First-principles data

## hexagonal La₂O₃ [P3̄m1], Al-O pair (Al_{La}–Oᵢ), charge -2, atom: O with 6 La at 2.44 to 2.76 Å and 8 O at 2.62 to 3.12 Å, part of the defect
r2SCAN meta-GGA results
ground-state q_Bader(O): -1.34 e

## clean (101) face of TiO₂ in the anatase structure, O atom (bonded to C, and to Ti of the surface) of intact adsorbed CoCp(CO)2, areal coverage of 0.86 per square nanometer
r²SCAN on r²SCAN+rVV10 geometries results
ground-state partial charge on O from Bader analysis: -1.21 e
Bader charge of O with the core hole (hole charge included): -0.73 e
Bader electrons gained by the adsorbate upon core-hole creation (overestimates the charge transfer): 0.10